DFT results

r2SCAN+rVV10//rev-vdW-DF2 predicts that the reaction Cu(CH3N(CH3)CH2C(CH3)O)(dmap)* → Cu(dmap)* + CH3N(CH3)CH2C(CH3)O* on Al/Cu-terminated η2-CuAl(001) (axes b < c < a) (dmap: 1-dimethylamino-2-propoxide) (remark: this method puts whole depositions too far uphill) has a reaction energy E_rxn, non-interacting separate adsorbates of -1.03 eV.

r2SCAN ΔSCF on r2SCAN+rVV10 geometries gives a C atom (in C3H9Pt; bonded to 3 H and Pt; C-Pt 2.13 Å; one of 2 alike) of reacted Pt(MeCp)Me3 (split into C3H9Pt (on Al) and C6H7 (on Al)) on pristine Al(111) (at a coverage of 0.91/nm²) (remark: not checked against measurements; other products may be lower) a C 1s binding energy plus the adsorbate-free surface's work function, minus the 1s binding energy of C bonded to 3 H and Pt in gas-phase Pt(MeCp)Me3 of -1.76 eV, an initial-state part of the C 1s shift (relative to C bonded to 3 H and Pt in gaseous Pt(MeCp)Me3, after adding the adsorbate-free surface's work function) of 0.50 eV and a final-state (screening) part of the C 1s shift (relative to C bonded to 3 H and Pt in gaseous Pt(MeCp)Me3, after adding the adsorbate-free surface's work function) of -2.26 eV.

r2SCAN+rVV10//rev-vdW-DF2 gives the reaction NbF5* → NbF4* + F* on Si-terminated NbSi2(10-12) precovered with 5.2 I per nm² (1.53 nm² cell) (remark: the same calculation in rev-vdW-DF2 missed its lab check on clean surfaces' barriers; any barrier to entering the layer is left out; the saddle is mainly another motion than the bond's breaking) an apparent activation energy relative to the gas-phase reactant of -0.26 eV.

DFT (r2SCAN) gives the Si dangling bond with one Ge, one O and one Si neighbour near the interface of HfO2/SiO2 on (001)-oriented Si0.75Ge0.25 strained to Si (0.6 Å into the Si0.75Ge0.25 from interface 1, the upper (001) face of Si0.75Ge0.25 against SiO2, total charge +1, reaction: Si-H → bare Si + H on a nearby anion) (remark: one path at one site in one model; the end is hardly a minimum; only H's modes are counted, with one too many at the saddle; the same calculation in HSE06 missed its lab check) a ZPE correction to Ea,fwd with ordinary hydrogen (protium) of -0.029 eV, a zero-point energy contribution to the forward reaction barrier for deuterium of -0.020 eV, a zero-point energy correction to the reverse barrier for hydrogen of -0.041 eV, a ZPE correction to the reverse activation energy (D) of -0.029 eV, a zero-point energy correction to the reaction energy, with hydrogen of 0.012 eV and a ZPE correction to the reaction energy (D) of 0.009 eV.